Calculated properties

formula, symmetry, method, density-of-states mass of the electrons [mₑ], density-of-states mass of the holes [mₑ]
GaSc₂Sr₂BaLiAs₂O₅, #119, "r²SCAN, without spin-orbit coupling, at 300 K", 0.70, 3.93